DFT results

formula  system  functional  remark  O 1s binding energy shift relative to O bonded to 2 H in gas-phase H2O [eV]
hydroxylated m-HfO2(-111) with terminal and bridging OH coverages of 2.3 and 2.3 nm⁻²  O atom (in HHfI2O; bonded to H and Hf, and to Hf of the surface) of the adsorbed product of the step O-HfI3* + H2O → O-HfI2(OH)* + HI (earlier: HfI4 binds at O-H and loses I as HI), coverage 0.76 per nm²  PBEsol ΔSCF on r2SCAN+rVV10 geometries  not checked against measurements; the product may have lower forms  -3.00